Simulation summary

At the HSE06 hybrid DFT level, La2MgGeO6 in R-3 shows a calculated smallest direct gap of 6.11 eV.
According to HSE06 hybrid DFT, Be₅CdSe₆ in P4̄m2 has a calculated smallest direct gap of 3.23 eV, a calculated E_g (with SOC) of 3.12 eV, a ρ_calc of 4.66 g/cm3 and an energy relative to competing phases of 44 meV/atom.
At the HSE06 hybrid DFT level, LuSc₅Te₁₀Tl₂ in Pm shows a calculated smallest direct gap of 1.18 eV, a calculated E_g (with SOC) of 0.90 eV, a ρ_calc of 5.88 g/cm3 and an energy relative to competing phases of 7 meV/atom.
At the HSE06 hybrid DFT level, Al₁₀C₁₀Ca₄Mg in R3m shows a calculated smallest direct gap of 1.76 eV.
At the r2SCAN+rVV10 level, ordered Hf₀.₅Zr₀.₅Br₄ in P2 shows a calculated smallest direct gap of 3.14 eV.
According to HSE06 hybrid DFT, Al₂O₇Si₂ in Fdd2 has a calculated smallest direct gap of 7.01 eV.
According to HSE06 hybrid DFT, Hg2Zn3Se5 in Imm2 has a calculated smallest direct gap of 1.16 eV.
At the HSE06 hybrid DFT level, AsGaGeSe in P6₃mc shows a calculated smallest direct gap of 1.47 eV.
According to HSE06 hybrid DFT, Cs₂IrNaPd₃Te₆ in R3̄m has a calculated smallest direct gap of 1.22 eV.
According to r2SCAN+U, NiO₃Sc in P2₁/c has a calculated smallest direct gap of 0.77 eV.
According to HSE06 hybrid DFT, Al₂HfO₅ in Cmcm has a calculated smallest direct gap of 6.82 eV.
According to HSE06 hybrid DFT, chalcopyrite BeP₂Sn has a calculated smallest direct gap of 1.73 eV and a calculated E_g (with SOC) of 1.58 eV.
According to HSE06 hybrid DFT, Zn2CoGa3O8 in R-3m has a calculated smallest direct gap of 4.45 eV and a calculated E_g (with SOC) of 4.15 eV.
According to HSE06 hybrid DFT, CsLaO₄Si in P2₁2₁2₁ has a calculated smallest direct gap of 6.31 eV and a calculated E_g (with SOC) of 6.27 eV.
At the HSE06 hybrid DFT level, Rb2BaGeTe4 in I-42m shows a calculated smallest direct gap of 1.49 eV.
At the HSE06 hybrid DFT level, brookite O₂Ti in Pbca shows a calculated smallest direct gap of 3.87 eV. When O2Ti (Pbca) is measured, the band gap is 3.0 eV (brookite).
According to r2SCAN meta-GGA, C₇Si₈ in C222 has a calculated smallest direct gap of 2.02 eV.
According to HSE06 hybrid DFT, In₂Se₂Te₃ in Cm has a calculated smallest direct gap of 2.02 eV and a calculated E_g (with SOC) of 1.74 eV.
At the HSE06 hybrid DFT level, CsF₉NaO₂Y₃ in Ama2 shows a calculated smallest direct gap of 6.61 eV.
At the HSE06 hybrid DFT level, In6MoO12 in R-3 shows a calculated smallest direct gap of 3.18 eV.
At the HSE06 hybrid DFT level, InPb₂Se₄Tl in Cmmm shows a calculated smallest direct gap of 1.09 eV.
At the HSE06 hybrid DFT level, B₂F₂O₃Sn in P31m shows a calculated smallest direct gap of 5.97 eV.
At the HSE06 hybrid DFT level, ordered Sn₀.₅Ge₀.₅S in Cmcm shows a calculated smallest direct gap of 1.26 eV.
At the HSE06 hybrid DFT level, 1T-LiS₂V shows a calculated smallest direct gap of 1.51 eV.
According to r2SCANh, HfLaO₆Ta in Pna2₁ has a calculated smallest direct gap of 5.52 eV and a ρ_calc of 8.23 g/cm3.
At the HSE06 hybrid DFT level, MoO₄Zn in C2/m shows a calculated smallest direct gap of 5.03 eV and a calculated E_g (with SOC) of 4.93 eV. Experiment gives MoO4Zn (wolframite, P2/c) a band gap of 3.22 eV.
According to HSE06 hybrid DFT, SrTeO3 in C2/m has a calculated smallest direct gap of 4.14 eV, a ρ_calc of 4.62 g/cm3 and an energy relative to competing phases of 6 meV/atom. When SrTeO3 (phase not stated) is measured, the density is 4.82 g/cm³.
According to r2SCAN+D4, B₂OS₂ in P3̄m1 has a calculated smallest direct gap of 4.32 eV.
According to HSE06+D3, BiSe₃Si in R3̄ has a calculated smallest direct gap of 1.14 eV, a ρ_calc of 6.12 g/cm3 and an energy relative to competing phases of -20 meV/atom.
According to HSE06 hybrid DFT, CuAu-ordered GaAs₀.₅P₀.₅ in P4̄m2 has a calculated smallest direct gap of 2.00 eV. Measurements on GaAs0.5P0.5 (alloy, F-43m) find a smallest direct gap of 2.04 eV (polycrystal, 1e+17 carriers per cm³, 300 K, electroreflectance).
According to HSE06 hybrid DFT, HgGa2SiAs4 in I-42m has a calculated smallest direct gap of 0.90 eV.
According to HSE06 hybrid DFT, O₃PbTi in R3m has a calculated smallest direct gap of 3.65 eV, a calculated E_g (with SOC) of 3.52 eV, a ρ_calc of 8.06 g/cm3 and an energy relative to competing phases of 26 meV/atom. As measured, O3PbTi (P4mm) has a density of 7.94 g/cm³.